First-principles data

crystal & space group & experimental value & method & theoretical density [g/cm³] & energy relative to competing phases [meV per atom] \\
\hline
CaTm2Te4 & P2/m & CaTm2Te4 (rhombohedral): density = 6.27 g/cm³ & r2SCAN+rVV10 & 6.34 & 12 \\